Calculated properties

Within HSE06 on r2SCAN geometries, an O atom (bonded to 3 Ga; 3.32 Å from the defect) at interstitial H (charge +1; as a hydroxyl; nearest metals Ga at 2.4 Å, Ga at 2.5 Å, Ga at 2.6 Å, Ga at 2.8 Å and Ga at 3.1 Å) in a-In-Ga-O (cation ratio In:Ga = 1:5) (remark: such values missed their lab check; a learned potential made the glass; includes a lasting rearrangement of the glass) is found to have a ¹⁷O quadrupole coupling constant (C_Q) of 6.61 MHz.

Sc at the Σ13 (431)[-111] symmetric tilt grain boundary in bcc Mo (substituting on the most compressed Mo site, one solute atom per 1.01 nm²) was studied in r²SCAN (remark: this method missed its lab check), where its energy change on moving the solute from a substitutional site in bulk Mo to the segregation site equals 0.54 eV.

Within r²SCAN, an O atom (bonded to 1 Ga and 3 Zn; 3.06 Å from the defect) at an O vacancy (charge +2; the missing O was bonded to 1 In and 3 Zn; nearest metals Zn at 2.0 Å, Zn at 2.0 Å, In at 2.4 Å, Zn at 2.5 Å and Zn at 2.9 Å) in amorphous In-Ga-Zn-O (In:Ga:Zn = 1:3:6) (remark: not checked against measurements; a learned potential made the glass; without the cell's charged background, about 0.2 eV higher per unit of positive charge; with the core hole its sign may differ) is found to have an initial-state O 1s core-level binding energy shift relative to the O average in the defect-free film of 0.49 eV and an initial-state O 1s core-level shift (CLS) from the same atom's binding energy in the pristine structure of 0.13 eV.

A surface O atom (bonded to H and Zn; accepting an H bond from N; 0.7 Å above the adsorbate-free surface's top heavy atom) beside the adsorbed product of the step OH* + N2H4 → NHNH2* + H2O on hydroxylated (0001) slab of wurtzite ZnO (bridging OH: 5.6 nm⁻²) (coverage 0.92 per nm²) was studied in PBEsol ΔSCF on r2SCAN+rVV10 geometries (remark: the slab has an unscreened polarization field; the slab's own field lowers the top's lines by roughly 0.2 eV against the substrate's; the product may have lower forms), where its BE(O 1s) relative to E_vac of the surface prior to adsorption (single-line experimental calibration) equals 533.94 eV and its O 1s binding energy shift relative to the substrate peak equals 0.42 eV.

Within DD-r2SCAN, an Al substitutional adjacent to a Si self-interstitial in silicon (net spin 1 μB at charge +2 and 0 μB at charge +1) (remark: it has rearranged away from the named sites; such barriers missed their lab check, and real ones can be far lower) is found to have an E_b,p (classical, CC diagram, q = +1 before capture) of 0.80 eV and a Marcus activation energy for hole capture by the defect in charge state +1 of 0.93 eV.

Within r2SCAN+rVV10//rev-vdW-DF2, SiH2I2(a) → SiHI2(a) + H(a) on Si-terminated TaSi2(10-12) predosed to a coverage of 9.2 Cl atoms/nm² (1.53 nm² cell) (remark: the same calculation in rev-vdW-DF2 missed its lab check on clean surfaces' barriers; the layer has a lower arrangement that the search missed; the surface itself rearranges; counts from the reactant's rearranged layer; the top may be too high, as its layer is in a higher form than the reactant's; may include a further rebuilding of the surface; the layer is metastable; it binds differently on the clean surface; the clean surface's value is doubtful) is found to have a ΔE_TS relative to the clean surface (gas-phase reference for both) of 3.10 eV.

Within CCSD(T)//ωB97X-D3(BJ), the gas-phase dissociative electron attachment e⁻ + SiF3(StBu) → SiF2(StBu)⁻ + F (remark: not checked against measurements) is found to have a 0 K thermochemical limit for the reaction of 4.68 eV.

The reaction Ge-Se + HF → Ge-F + H-Se of one molecule with one Ge-Se bond in GeSe glass (at one 2.4 Å bond picked as typical, with the attacked Ge bonded to 2 Se and 2 Ge, and the leaving Se to 2 Ge at an angle of 96° to the bond) was studied in transition-state theory on r2SCAN+rVV10 (remark: not checked against measurements; a learned potential made the glass; the attacked bond doesn't fully break; no tunnelling or back reaction), where its pre-exponential factor including the ZPE term at 25 °C (log10 of the value in s⁻¹) equals 14.5, its lg k at 400 °C (rate constant k in s⁻¹, reactant molecule already beside the bond) equals 2.9, its log₁₀ k_eff (effective rate per bond in s⁻¹, equilibrium with 1 bar gas, 400 °C) equals -1.3, its pre-exponential factor including the ZPE term at 400 °C (log10 of the value in s⁻¹) equals 13.5, its lg k at 900 °C (rate constant k in s⁻¹, reactant molecule already beside the bond) equals 7.1 and its log₁₀ k_eff (effective rate per bond in s⁻¹, equilibrium with 1 bar gas, 900 °C) equals 1.9.

An O atom (bonded to 3 Hf at 2.02 to 2.22 Å; 2.2 Å from the defect's centre; 3.1 Å into the monoclinic HfO2 from the interface) at an O vacancy (charge +2; 2.5 Å into the monoclinic HfO2 from the interface) in a stack of monoclinic-phase (001) HfO2 on top of a-SiO2 was studied in r2SCAN ΔSCF on HSE06 geometries (remark: atoms' shifts narrowly missed their lab check; one small model of the interface), where its O 1s CLS vs. the average BE in the defect-free m-HfO2 interior equals 0.67 eV.

the aqueous cleavage of the Si-Sb bond of SiH2(OH)-SbH2 (a cluster model of antimony-doped silicon) by OH⁻ with N(CH3)4⁺ (3 further explicit waters, etchant at 1 mol/L, its parts already together, direct path with no adduct) was studied in r2SCAN-D4/SMD//B3LYP-D4 (remark: this method missed its lab check), where its maximum Gibbs energy rise from the reactants or any minimum to a later transition state at 25 °C equals 53.1 kJ/mol and its log₁₀(k_TST/s⁻¹) per bond (25 °C, [preassociated etchant] = 1 M) equals 3.5.

A Ga atom (bonded to 4 O; 2.60 Å from the defect) at an O vacancy (charge +2; the missing O was bonded to 1 In and 2 Ga; nearest metals Ga at 1.8 Å, In at 2.1 Å, Ga at 2.6 Å, Ga at 3.2 Å and In at 3.3 Å) in amorphous In-Ga oxide (In:Ga = 1:2) was studied in r²SCAN (remark: such values missed their lab check; a learned potential made the glass; includes a lasting rearrangement of the glass), where its gallium-71 quadrupolar coupling C_Q equals 32.9 MHz and its quadrupolar asymmetry parameter η_Q equals 0.43.

Within HSE06, Mg incorporated on the Si sublattice adjacent to Na in an interstitial position in low quartz (silica) (charge 0, spin 1/2, about C1 symmetry, nucleus: O with 1 Si at 1.64 Å, 1 Mg at 1.97 Å and 1 Na at 2.46 Å, with the most spin) is found to have an isotropic ¹⁷O hyperfine constant A_iso of -57.3 MHz, a ¹⁷O anisotropic HFCC A_aniso (A∥ = A_iso + 2A_aniso) of -83.4 MHz, an electric quadrupole interaction constant eQV_zz/h of O-17 of -8.01 MHz, an electric field gradient asymmetry parameter of 0.67, a spin density integrated over the atom's Voronoi cell of 0.523 electrons and a s contribution to the site's PAW-sphere spin magnetisation of 0.011 electrons.

A surface F atom (bonded to Sn, and to Mo of the adsorbate; level with the adsorbate-free surface's top heavy atom) beside reacted MoO2Cl2 (turned into Cl2FMoO2 (with F from the slab, on F and Sn)) on surface-fluorinated rutile SnO2(110) (4.7 F_t and 4.7 F_br per nm²) (coverage 0.78 per nm²) was studied in r2SCAN+rVV10 (remark: other products may be lower), where its bonded F–Sn distance equals 1.93 Å and its length of the F-Mo bond to the adsorbed species equals 2.51 Å.

Within r²SCAN, a Ga dangling bond with three N back-bonds plus an added Cl atom near the interface between SiO2 and the polar faces of Al0.25Ga0.75N (0.5 Å into the Al0.25Ga0.75N from interface 1, the metal face, (0001), of Al0.25Ga0.75N against SiO2) (remark: one site in one model; the site was built around H, so may be tight; a lower structure may be missing; the passivant also bonds to other atoms; not checked against measurements) is found to have an E_pass (vs. Cl2 molecules, E_F at Al0.25Ga0.75N midgap, exothermic if negative) of -2.28 eV and a ΔE_pass for HCl → 1/2 H2 passivation (exothermic < 0), E_F at midgap of Al0.25Ga0.75N of -1.31 eV.

Within ωB97M-V/SMD//B3LYP-D4 with no outer waters, [Co(NO3)(OH)(H2O)4]+ (solvent: water) (octahedral, singlet, ligand bound by 1 O; ligand, in any protonation state: nitrate) (remark: a closed shell was kept, though an open one is lower) is found to have a q_IAO(Co) of 1.48 e, a total IAO charge on coordinated NO3 of -0.69 e, a mean IAO fragment charge per aquo ligand of 0.19 e, a q_IAO(OH ligand) of -0.54 e and an IAO partial charge of the most positively charged hydrogen atom of 0.450 e.

Within HSE06-D3(BJ)//r2SCAN+rVV10, the reaction Al(CH3)3(g) + H* → Al(CH3)2* + CH4(g) (exchange with a surface group; the molecule's C atom bonds to the surface group's H atom, and the rest of the molecule stays on the surface) at a surface In atom on H-covered InN(0001) surface (H on three top atoms in four, 1.30 nm² cell) (remark: not checked against measurements; a carrier lies partly on the slab's underside) is found to have an adsorption energy before reaction, E(adsorbed) − E(separated) of -1.33 eV.

Within r2SCAN+rVV10, the reaction Hf(acac)4* + 4 H* (on O) → Hf vacancy holding 4 H + Hf(acac)4(g) at a top Hf atom (originally bonded to 6 O) on bare m-HfO2(-111) surface (1.31 nm² cell) (remark: not checked against measurements; a state may be metastable; crowded by its periodic images) is found to have an energy cost of releasing the etch product from the surface into the gas phase of 4.14 eV.

Ca on C's site in C [Fd-3m] (neutral) was studied in PBEsol (partly with r2SCAN force constants) + T-matrix and Boltzmann transport (remark: the same calculation in r2SCAN missed its lab check; rough, as its electronic state depends on the k-points; the force constants are rough; sensitive to a small gap between the defect's levels), where its defect concentration for a 10% reduction in lattice thermal conductivity at 300 K equals 1.2e+18 per cm³ and its defect concentration for a 50% reduction in lattice thermal conductivity at 300 K equals 1.6e+19 per cm³.

Within r²SCAN, the bound Cl–vacancy pair, with the vacancy on the Al site, in Ta2AlC [No. 194] (Cl next to 3 Ta) is found to have a Cl LVM energy (lowest of 3 modes, fixed host) of 35 meV, an intermediate ħω of the three localized Cl modes in a rigid host lattice of 35 meV and a highest vibrational mode energy ħω of Cl (host atoms fixed) of 40 meV.

the reaction Ir(CH2CHCHCH2)(Cp)* → Ir(cyclo[CCHCHCHCH])(CH2CHCHCH2)* + H* on Ir(100) was studied in r2SCAN+rVV10//rev-vdW-DF2 (remark: the same calculation in rev-vdW-DF2 missed its lab check), where its transition-state energy relative to the adsorbed reactant equals 0.72 eV and its transition-state level on the energy profile, with the gas-phase reactant as zero equals -1.17 eV.

the gas-phase ligand exchange Co(Me-amd)2 + Zn(C2H5)2 → Co(Me-amd)(C2H5) + Zn(Me-amd)(C2H5) (Me-amd: N,N'-dimethylacetamidinate) was studied in collision-limit rate theory on ωB97M-V//ωB97X-D3(BJ) (remark: not checked against measurements; no saddle was found, and the real rate may be far lower; a ground state's spin is unsure), where its upper limit to log10 of the reaction efficiency k/k_coll at 100 °C (high-pressure limit) equals -7.6, its upper limit to log10 of the reaction efficiency k/k_coll at 200 °C (high-pressure limit) equals -5.8, its upper limit to log10 of the reaction efficiency k/k_coll at 300 °C (high-pressure limit) equals -4.6 and its upper limit to log10 of the reaction efficiency k/k_coll at 400 °C (high-pressure limit) equals -3.7.

Within r²SCAN, Zn in an interstitial position in rutile germanium dioxide [No. 136] (in the lowest form on its migration path) (remark: not checked against measurements) is found to have a relaxation volume for q = +2, E_F at the VBM of 16.9 Å3 and a defect relaxation volume in charge state +2 at E_F = E_CBM of 33.4 Å3.

Within r2SCAN ΔSCF on r2SCAN+rVV10 geometries, a surface Rh atom (bonded to 9 Rh, and to Cl of the adsorbate; 0.1 Å above the adsorbate-free surface's top heavy atom; one of 4 alike) beside intact adsorbed MoCl5 on bare Rh(111) (coverage 1.01 per nm²) (remark: its lab check passed, but had no case like this; includes a rearrangement of the slab) is found to have a Rh 3d5/2 core-level binding energy (CLBE, Fermi-level reference, aligned to one measured peak) of 306.88 eV, a Rh 3d5/2 binding energy shift relative to the substrate peak of -0.34 eV, an initial-state contribution to the Rh 3d5/2 core-level shift relative to the substrate peak of -0.42 eV and a final-state (screening) contribution to the Rh 3d5/2 binding energy shift from the substrate line of 0.08 eV.

Within HSE06, Ru incorporated on the Ga sublattice in gallium phosphide (charge -1, spin 1, about C3v symmetry, nucleus: Ga with 4 P at 2.37 to 2.38 Å, 3.84 Å from the atom with the most spin, mean of 3 alike) (remark: the ground state is unsure; the isotropic part lacks core polarization) is found to have a smallest-magnitude principal value of the ⁶⁹Ga hyperfine tensor of 56.6 MHz, a middle principal value of A(⁶⁹Ga) by magnitude of 57.1 MHz and a largest-magnitude principal value of the ⁶⁹Ga hyperfine tensor of 63.3 MHz.